Simulation summary

1. Pu₂MnK₃S₆ (No. 12): r2SCAN+rVV10 distance between the nearest manganese and sulfur atoms 2.68 Å, distance between the nearest plutonium and sulfur atoms 2.74 Å, distance between the nearest potassium and sulfur atoms 3.14 Å